4H-silicon carbide, nearest-neighbor S_C–Fᵢ pair, 4H polytype, charge 0, Cs symmetry by HSE06 at r2SCAN's lattice -> average distance between the defect F atom and 3 neighboring Si atoms 1.921 Å